DFT results

Q: What does HSE06-D3(BJ)//r2SCAN+rVV10 give for a neutral Al atom on C's site in H-terminated diamond(110) (lateral cell area of 1.07 nm²) (remark: r2SCAN+rVV10 missed its lab check)?
A: The segregation energy to the first atomic layer from the fifth (negative values favor segregation) is -3.53 eV, the segregation energy, E(atomic layer 3) − E(atomic layer 5) is -0.37 eV, the segregation energy from layer 5 to layer 4, negative if favorable is -0.08 eV and the segregation energy from the fifth atomic layer to the top atomic layer, with that site's H gone to the gas as ½ H2 (negative if favourable) is -2.92 eV.